Simulation summary

Formula & Symmetry & Method & Phonon free energy Fph(50 K) [meV per atom] & Phonon free energy Fph(100 K) [meV per atom] & Phonon free energy Fph(200 K) [meV per atom] & Phonon free energy Fph(298 K) [meV per atom] & Phonon free energy Fph(600 K) [meV per atom] & Phonon free energy Fph(1000 K) [meV per atom] \\
\hline
AlOCl & Pca21 & r2SCAN+rVV10 & 70 & 68 & 56 & 37 & -56 & -234 \\